Task: estimate the LDA result for antipolar orthorhombic (Pbca) ZrO2 with Gd on 6.25% of the cation sites and Nb on 6.25% of the cation sites (stress-free, one quasi-random Zr28Gd2Nb2O64 cell) (remark: not checked against measurements).
Answer: short lattice constant of the pseudocubic cell 5.000 Å, pseudocubic lattice parameter b_pc, with a_pc ≤ b_pc ≤ c_pc 5.043 Å and longest edge of the pseudocubic cell 5.216 Å